Calculations on TiCoBi (F4̄3m, #216) with r2SCAN yield a density ρ of 9.77 g/cm³, a formation energy with respect to competing phases of 1 meV/atom and a cohesive energy of 4.17 eV atom⁻¹.
With rev-vdW-DF2, we obtain for GaAsS₃ (Cmc2₁, #36) a density ρ of 3.97 g/cm³ and a formation energy with respect to competing phases of 70 meV/atom.